According to rev-vdW-DF2, scission of surface-bound Al(CH₃)Br₂ into surface-bound AlBr₂ and CH₃ on the Al/Sc termination of Al₃Sc(111) (remark: this method puts whole depositions too far uphill) has a reaction energy E_rxn, non-interacting separate adsorbates of 0.34 eV.
At the DFT-r2SCAN level, Al_Hf in the Ti₃AlC(001)/m-HfO₂(001)/Ti₃AlC(001) stack (7-fold O-coordinated site in m-HfO₂, 8.5 Å from the electrode's outermost plane at interface 2, 7.5×10¹³ cm⁻²) (remark: one site in one model) shows a defect charge q for the Fermi level at that of the electrode of -1 e, a ΔN_Bader of the electrode due to the defect (positive for electrons gained) of -0.16, an atoms-in-molecules (AIM) net charge on the aluminum atom of 2.60 e and a shortest bond length of the Al atom, to O of 1.86 angstrom.
At the HSE06 ΔSCF level, a Si atom (bonded to 3 O at 1.60 to 1.64 Å and 1 C at 1.88 Å; 1.3 Å into the amorphous SiO2 from the interface at the C face (000-1) of 4H-SiC) in a stack of SiO₂ on the polar planes of SiC (4H polytype, model 3) (remark: atoms' shifts narrowly missed their lab check; one small model of the interface; the frozen core made Si's shifts 12% too large in test molecules; includes this model's interface dipole) shows a ΔBE(Si 2p) vs. the 4H-SiC interior mean of 1.80 eV.
At the DFT-r2SCAN level, an O atom (bonded to 3 In and 1 Ga; 3.36 Å from the defect) at an O vacancy (charge 0; the missing O was bonded to 3 In and 1 Zn; nearest metals Zn at 1.8 Å, In at 1.9 Å, In at 2.1 Å, In at 2.2 Å and In at 3.6 Å) in In-Ga-Zn oxide (amorphous, 2:1:1 metal atomic ratio) (remark: such values missed their lab check; a learned potential made the glass; includes a lasting rearrangement of the glass) shows a ¹⁷O QCC (C_Q) of -2.77 MHz and a quadrupole asymmetry parameter η of 0.59.